Crystal  Symmetry  System  Theory  Remark  Result
bismuth aluminum chromium oxide (Bi2AlCrO6)  R3, rhombohedral  -  r²SCAN+U  -  rms displacement along one axis at 298 K (Bi) 0.076 Å; rms displacement along one axis at 298 K (Al) 0.064 Å; rms displacement along one axis at 298 K (Cr) 0.058 Å; rms displacement along one axis at 298 K (O) 0.079 Å
CsGaS2-mC16  -  free carriers (electrons)  r²SCAN + spin-orbit coupling  -  Seebeck coefficient at 600 K (doping 1e+18 per cm³) -699 μV/K; Seebeck coefficient at 600 K (doping 1e+19 per cm³) -500 μV/K; Seebeck coefficient at 600 K (doping 1e+20 per cm³) -304 μV/K; Seebeck coefficient at 600 K (doping 1e+21 per cm³) -121 μV/K
Ni2O7S  Pmn21, orthorhombic  -  r²SCAN+U and HSE06  -  electronic permittivity 3.43; ionic permittivity 4.17; refractive index 1.85; birefringence 0.143; reflectance below the gap 0.089; electronic polarisability 11.1 Å³ per formula unit
BaP2Si  C2/c, monoclinic  300 K  r²SCAN+rVV10  -  median speed (heat carriers along the best direction) 1.7 km/s; median lifetime (heat carriers along the best direction) 3.6 ps
Sr6Co5O15  C2  at 300 K  r²SCAN+U  -  lattice thermal conductivity 2.7 W/(m K); isotopically pure lattice thermal conductivity 2.7 W/(m K); lattice thermal conductivity in 100 nm grains 2.4 W/(m K); lattice thermal diffusivity 1.0 mm²/s; isochoric heat capacity 2.58 MJ/(m³ K); heat capacity weighted anharmonic linewidth percent of frequency 2.8
manganese gold nitride (Mn3AuN)  Pm-3m, cubic  -  DFT (r2SCAN)  -  rms displacement along one axis at 0 K (Mn) 0.041 Å; rms displacement along one axis at 0 K (Au) 0.031 Å; rms displacement along one axis at 0 K (N) 0.050 Å
lanthanum silver sulfide (LaAg3S3)  R-3, rhombohedral  -  DFT (r2SCAN)  -  highest phonon frequency 292 cm-1; highest longitudinal phonon frequency at gamma 289 cm-1; mean phonon frequency 136 cm-1; Debye temperature of the mean phonon frequency 260 K; widest phonon gap 33 cm-1; zero point energy 25.2 meV/atom
calcium copper arsenide (CaCu4As2)  R-3m, rhombohedral  -  r²SCAN + spin-orbit coupling  The undoped crystal's own electrons and holes change the coefficient by 10 μV/K or more up to 10²¹ per cm³ at 300 K, up to 10²¹ at 600 K and up to 10²¹ at 900 K, and the second set's often at heavier doping and lower temperature too. Those values, of which some even have their sign reversed, hang on the overlap, and on giving electrons and holes the same relaxation time. r2SCAN can close a real gap. HSE06 gives these bands no gap  undoped carriers of each sign (300 K) 1.6e+21 per cm³; undoped carriers of each sign (600 K) 1.6e+21 per cm³; undoped carriers of each sign (900 K) 1.7e+21 per cm³
manganese nickel silicide (Mn6Ni16Si7)  Fm-3m, cubic  -  DFT (r2SCAN)  -  mean on site force constant (Mn) 88 N/m; mean on site force constant (Ni) 176 N/m; mean on site force constant (Si) 202 N/m
Na4NpO5  I4/m  -  DFT (r2SCAN)  -  nearest neighbours (Np–O) 2.00 Å; nearest neighbours (Na–O) 2.33 Å
CaMg2Bi2  P-3m1  at 300 K  r²SCAN+rVV10  -  cubic forces at classical thermal displacements percent of harmonic 21; four phonon percent of heat carrying phonons scattering 12; tunnelling percent of conductivity 1
rhenium nitride (Re3N)  P-6m2, hexagonal  -  DFT (r2SCAN)  -  phonon-limited resistivity at 300 K 14 μΩ cm